DFT results

Crystal & Symmetry & System & Method & Remark & Result \\
\hline
(100) Ca3Hf2N6Ta surface & C2/m & t_film = 6.9 Å & HSE & doubtful: it includes the strain energy of another functional's geometry & surface energy 1.14 J/m2 \\
Co2TeO3Cl2 & P21/m & - & r²SCAN & - & largest spin moment on one atom 2.592 μB \\